r²SCAN gives a gallium interstitial neighboring a calcium-on-gallium substitution (Gaᵢ–Ca_Ga) in hexagonal GaN (charge +2, atom: Ga with 4 N at 1.85 to 2.10 Å, 1 Ca at 2.51 Å and 3 Ga at 2.57 to 2.67 Å, part of the defect) a ground-state partial charge on gallium from Bader analysis of 1.54 e and a Ga Bader charge variation ΔQ with respect to the perfect lattice of -0.07 e. r²SCAN predicts that Tc on Ga's site in CuAu-I ordered InGaAs2 [P-4m2] (In and Ga in alternate (001) planes (the real alloy is mostly random), charge 0, atom: Ga with 4 As at 2.48 to 2.50 Å, 4.1 Å from the defect) has a ground-state partial charge on gallium from Bader analysis of 0.66 e and a Ga Bader charge variation ΔQ with respect to the perfect lattice of -0.02 e. r²SCAN predicts that a nitrogen-on-carbon substitution neighboring a gallium-on-silicon substitution (N_C–Ga_Si) in 4H-SiC (4H polytype, charge 0, on the Si site with 4 C at 1.89 to 1.90 Å and the C site with 4 Si at 1.88 to 1.90 Å, atom: Ga with 3 C at 1.97 Å and 1 N at 2.09 Å, part of the defect) has a ground-state partial charge on gallium from Bader analysis of 1.31 e. r2SCAN on r2SCAN+rVV10 geometries predicts that a surface Ga atom (bonded to 5 O, and to O of the adsorbate; 1.8 Å below the adsorbate-free surface's top heavy atom) beside intact adsorbed MeOH on hydroxylated β-Ga2O3(010), with 5.8 terminal OH and 5.8 bridging OH per nm² (coverage 0.73 per nm²) has an initial-state Bader charge of Ga (no core hole) of 2.01 e and a Bader charge on Ga in the core-hole state, including the charge of the hole of 2.42 e. r²SCAN predicts that a lithium-on-magnesium substitution neighboring a gallium-on-magnesium substitution (Li_Mg–Ga_Mg) in rock-salt MgO (charge 0, atom: Ga with 6 O at 1.99 to 2.08 Å, part of the defect) has a ground-state partial charge on gallium from Bader analysis of 1.91 e. r²SCAN gives an added Ga atom in a-Ti₄₇N₃₃O₂₀ (largest-void insertion with ionic relaxation, mean of the per-site values) (remark: a learned potential made the glass) a Bader charge of Ga at its equilibrium site of -0.28 e, a Bader volume of Ga at its equilibrium site of 19.0 Å3, a magnetic moment of Ga at rest of 0 μB and a distance from Ga to its nearest neighbor at rest of 2.05 Å. r²SCAN gives a gallium-on-niobium substitution (Ga_Nb) in NbB₂ [P6/mmm, No. 191] a q_Bader(Ga) of 1.18 e, an atomic magnetic moment of gallium of 0 μB, an Ω_rel of -0.3 Å3, a d_min(Ga-B) of 2.44 Å and a d_min(Ga-Nb) of 3.10 Å. r²SCAN predicts that an extra Ga atom in amorphous W2C (relaxed from the largest voids, mean over sites) (remark: a learned potential made the glass) has a QB(Ga) at the TS of the lowest-Ea hop of 0.24 e, a Bader volume of Ga at the transition state of the easiest hop of 12.3 Å3, a local moment on the Ga atom at the top of the lowest migration barrier of 0 μB and a nearest-neighbor distance of Ga at the saddle point of the lowest-barrier hop of 2.15 Å. r²SCAN predicts that an added Ga atom in a-Ru₇₂B₂₈ (largest-void insertion with ionic relaxation, mean of the per-site values) (remark: a learned potential made the glass) has a Bader charge of Ga at its equilibrium site of 0.48 e, a Bader volume of Ga at its equilibrium site of 11.0 Å3, a magnetic moment of Ga at rest of 0 μB and a distance from Ga to its nearest neighbor at rest of 2.35 Å. r²SCAN gives an added Ga atom in a-Ta₄₀W₃₅Si₂₅ (largest-void insertion with ionic relaxation, mean of the per-site values) (remark: a learned potential made the glass) a Bader charge of Ga at its equilibrium site of -0.51 e, a Bader volume of Ga at its equilibrium site of 14.7 Å3, a magnetic moment of Ga at rest of 0 μB and a distance from Ga to its nearest neighbor at rest of 2.37 Å. r²SCAN gives a tellurium-on-phosphorus substitution (Te_P) in zinc-blende GaP [F-43m, No. 216] (charge state +1) an average net Bader charge of 4 gallium atoms at a distance of 2.6 Å from the defect centre of 0.76 e and an average net Bader charge of 11 phosphorus atoms at a distance of 3.9 Å from the defect centre of -0.79 e. r2SCAN on r2SCAN+rVV10 geometries predicts that a Ga atom (bonded to 3 C, and to O of the surface) of intact adsorbed GaMe3 on pristine anatase TiO₂(101) (adsorption density 0.86 nm⁻²) has an initial-state Bader charge of Ga (no core hole) of 1.35 e, a Bader charge on Ga in the core-hole state, including the charge of the hole of 1.64 e and an extra electrons in the adsorbate's Bader volumes with the core hole relative to the ground state (overestimate of charge transfer) of 0.17.